Computed values

Ordered Si-for-Ga substitution (1 per 8 Ga sites) in gallium nitride in P6$_3$mc, no. 186 (wurtzite, charge-neutral Ga$_7$SiN$_8$ supercell, space group P3m1) was studied in r²SCAN (remark: good to about 1 Å³), where its misfit volume per Si solute atom with respect to the pure host equals -1.1 Å^3.